| Formula | Space group | Functional | Result |
|---|---|---|---|
| SrRuSn2 | P21/m | r²SCAN | Fermi-level DOS including spin-orbit effects 0.50 per eV per atom |
| intermetallic HfTi4Nb2 | R-3m, rhombohedral | r²SCAN | Fermi-level DOS including spin-orbit effects 1.13 per eV per atom; atomisation energy per atom including spin-orbit effects 5.26 eV/atom |
| intermetallic Pd3Cu2Au4 | C2/m, monoclinic | r²SCAN | Fermi-level DOS including spin-orbit effects 0.34 per eV per atom |
| Sc6SbP3S2 | C2/m | r²SCAN | Fermi-level DOS including spin-orbit effects 0.32 per eV per atom |
| AuCr2S4 | Fd-3m | r²SCAN | Fermi-level DOS including spin-orbit effects 0.37 per eV per atom |
| NiRhIrO6 | P-31c | r²SCAN+U | Fermi-level DOS including spin-orbit effects 0.44 per eV per atom |
| Ti3Fe8Pt | P3m1 | r²SCAN | Fermi-level DOS including spin-orbit effects 0.75 per eV per atom; atomisation energy per atom including spin-orbit effects 4.88 eV/atom |
| SrCaIrO6 (strontium calcium iridium oxide) | P-31c, trigonal | r²SCAN | Fermi-level DOS including spin-orbit effects 0.46 per eV per atom |